First-principles data

## HfO5W in Pm
mBJ results
remark: doubtful: the cell's symmetry or starting geometry may have kept it from a lower structure
calculated Eg (direct): 2.277 eV

## C3GeSi3Sn in Pmm2, uniaxially strained by -1.5% along [100]
PBE results
largest Si–ligand distance in the first coordination shell: 1.927 Å
strain averaged over the two transverse directions: 0.390 %